Calculated properties

We ran r2SCAN + harmonic transition-state theory on Br migration by the interstitial mechanism in Ru (P63/mmc) (in the fastest direction, within the (001) plane, under 1 bar of Br2, as if the solution stayed dilute and no compound formed) (remark: not checked against measurements; the small cell strains the interstitial, raising its energy; the small cell strains the saddle, raising its energy) and found that its log₁₀ of the permeability Φ (atoms m⁻¹ s⁻¹) at 100 °C is -120.2, its log₁₀ of the permeability Φ (atoms m⁻¹ s⁻¹) at 400 °C is -59.0 and its log₁₀ of the permeability Φ (atoms m⁻¹ s⁻¹) at 800 °C is -30.5.
We ran r2SCAN+rVV10 + harmonic transition-state theory on rescaled r2SCAN geometries and vibrations on F migration by the interstitial mechanism in Mo3Al (Pm-3n) (under 1 bar each of HF and H2, as if the solution stayed dilute and no compound formed) (remark: not checked against measurements) and found that its log₁₀ of the permeability Φ (atoms m⁻¹ s⁻¹) at 100 °C is -39.1, its log₁₀ of the permeability Φ (atoms m⁻¹ s⁻¹) at 400 °C is -13.8 and its log₁₀ of the permeability Φ (atoms m⁻¹ s⁻¹) at 800 °C is -2.1.
When interstitial N (N(i)) diffusion in TiAl (#123) (parallel to the (001) plane, where diffusion is fastest, p(N2) = 1 bar, dilute limit, compound formation neglected) is calculated with r2SCAN + harmonic transition-state theory (remark: not checked against measurements; run without spin, though r2SCAN would give the crystal moments; reaching this path from the most stable site may cost more; beyond the dilute limit, so only a formal value), the log₁₀ of the permeability Φ (atoms m⁻¹ s⁻¹) at 100 °C is 19.6, the log₁₀ of the permeability Φ (atoms m⁻¹ s⁻¹) at 400 °C is 18.8 and the log₁₀ of the permeability Φ (atoms m⁻¹ s⁻¹) at 800 °C is 18.5.
We ran RPBE + harmonic transition-state theory on rescaled r2SCAN geometries and vibrations on interstitial O (O(i)) diffusion in Cu (#225) (at 1 bar O2, assuming a dilute solution and no compound formation) (remark: the same calculation in r2SCAN missed its lab check on diffusivities) and found that its log₁₀ of the permeability Φ (atoms m⁻¹ s⁻¹) at 100 °C is 5.4, its log₁₀ of the permeability Φ (atoms m⁻¹ s⁻¹) at 400 °C is 11.0 and its log₁₀ of the permeability Φ (atoms m⁻¹ s⁻¹) at 800 °C is 13.7.